r2SCAN+rVV10 gives CrAt2 [C2/m] an electron effective mass along b of 0.73 m0, an electron m* at 6° relative to [101] of 0.93 m0 and an electron m* at 6° relative to [10−1] of 1.4 m0.
r2SCAN meta-GGA predicts that lopezite (bichromate of potash) has an electron m* at 10° relative to [1−10] of 27 m0 and an electron m* at 15° relative to [110] of 39 m0.
r2SCAN+rVV10 predicts that CsAgYCl6 [C2] has an electron effective mass along b of 9.4 m0 and an electron m* (∥ a) of 31 m0.
r2SCAN+rVV10 predicts that Lu2S2BrCl [Pmm2] has an electron m* (∥ a) of 0.41 m0, an electron effective mass along c of 0.88 m0 and an electron effective mass along b of 1.4 m0.
r2SCAN meta-GGA predicts that Sb2(SO4)3 [P21/c] has an electron effective mass at 3° from the normal to the bc plane of 1.3 m0, an electron effective mass along b of 1.7 m0 and a me* at 3° from c of 14 m0.
r2SCAN meta-GGA gives K3In(IO3)6 [P-1] a me* at 20° from c of 0.86 m0, an effective electron mass at 6° to the a direction of 1.6 m0 and an effective electron mass at 13° to the b* axis of 3.0 m0.
r2SCAN+rVV10 predicts that AuSbSe [Pc] has a me* at 5° from c of 0.33 m0, an electron effective mass at 5° from the normal to the bc plane of 0.42 m0 and an electron effective mass along b of 0.48 m0.
r2SCAN+rVV10 predicts that Tl2UTe2Br2 [P-1] has an electron m* (∥ a) of 4.7 m0, an electron m* at 14° relative to [01−1] of 21 m0 and an electron m* at 10° relative to [011] of 36 m0.